Simulation summary

## IrPt (P-3m1), 4 + 4 superlattice
rev-vdW-DF2 results
density of states N(E) averaged over approximately E_F ± 0.4 eV: 1.399 states/eV per atom